{"compound": "the gas-phase ion-pair formation e⁻ + GaH(NEtMe) → Ga(NEtMe)⁺ + H⁻ + e⁻", "method": "r2SCAN-D4//ωB97X-D3(BJ)", "remark": "not checked against measurements", "thermochemical threshold at 0 K [eV]": 8.01}
{"compound": "gas-phase dissociative ionization e⁻ + SeMe(NCO) → SeMe + NCO⁺ + 2 e⁻", "method": "r2SCAN-D4//ωB97X-D3(BJ)", "remark": "not checked against measurements", "thermochemical threshold at 0 K [eV]": 14.26}
{"compound": "gas-phase DEA reaction WHCl₄ + e⁻ → WHCl₃⁻ + Cl", "method": "r2SCAN-D4//ωB97X-D3(BJ)", "remark": "not checked against measurements", "thermochemical threshold at 0 K [eV]": 1.36}
{"compound": "dissociative ionization of gaseous IrOF₂ into IrOF + F⁺ + 2 e⁻ by electron impact", "method": "PBE0-D3(BJ)//ωB97X-D3(BJ)", "remark": "not checked against measurements", "thermochemical threshold at 0 K [eV]": 20.78}
{"compound": "reaction Te(CF₃)(g) + e⁻ → Te(g) + CF₃⁺(g) + 2e⁻", "method": "CCSD(T)//ωB97X-D3(BJ)", "remark": "not checked against measurements", "thermochemical threshold at 0 K [eV]": 11.14}
{"compound": "gas-phase negative-ion formation process WH + e⁻ → H⁻ + W", "method": "CCSD(T)//ωB97X-D3(BJ)", "remark": "not checked against measurements; a ground state's spin is unsure", "thermochemical threshold at 0 K [eV]": 2.08}
{"compound": "loss of O⁻ from NbOCl on gas-phase electron attachment to leave neutral NbCl", "method": "PBE0-D3(BJ)//ωB97X-D3(BJ)", "remark": "not checked against measurements", "thermochemical threshold at 0 K [eV]": 5.92}
{"compound": "gas-phase ion-pair formation e⁻ + GeH2(PMe3) → GeH(PMe3)⁺ + H⁻ + e⁻", "method": "B2GP-PLYP-D3(BJ)//ωB97X-D3(BJ)", "remark": "not checked against measurements", "thermochemical threshold at 0 K [eV]": 8.44}
{"compound": "dissociative electron ionisation of an isolated TaCl₃(NH₂) molecule into TaCl₂(NH₂)⁺, atomic chlorine and 2 outgoing electrons", "method": "r2SCAN-D4//ωB97X-D3(BJ)", "remark": "not checked against measurements", "thermochemical threshold at 0 K [eV]": 11.34}
{"compound": "loss of Br⁻ from SiFBrI on gas-phase electron attachment to leave neutral SiFI", "method": "r2SCAN-D4//ωB97X-D3(BJ)", "remark": "not checked against measurements", "thermochemical threshold at 0 K [eV]": -0.85}
{"compound": "gas-phase ion-pair formation e⁻ + Zn(EtCp) → Zn⁺ + EtCp⁻ + e⁻", "method": "PBE0-D3(BJ)//ωB97X-D3(BJ)", "remark": "not checked against measurements", "thermochemical threshold at 0 K [eV]": 8.29}
{"compound": "the gas-phase dissociative electron attachment e⁻ + Sn(OH)(Me-amd) → Sn(OH)⁻ + Me-amd", "system": "Me-amd: N,N'-dimethylacetamidinato", "method": "PBE0-D3(BJ)//ωB97X-D3(BJ)", "remark": "not checked against measurements", "thermochemical threshold at 0 K [eV]": 2.51}